Calculations on atomic Cl on the Si-terminated IrSi(011) surface (axes b < a < c, 1.3 Cl atoms/nm², most stable site) with rev-vdW-DF2 (remark: this method missed its lab check on pure metals) yield a ΔE$_{ads}$(Cl) referenced to HCl(g) − ½ H$_{2}$(g), exothermic negative of -1.36 eV.
Calculations on gaseous CuMe (name: methylcopper) with binary-encounter-Bethe (BEB) theory on G0W0 levels//ωB97X-D3(BJ) (remark: not checked against measurements) yield a σ$_{max}$ (total electron-impact ionization) of 7.55 Å² and a peak position of the electron-impact ionization cross section of 95 eV.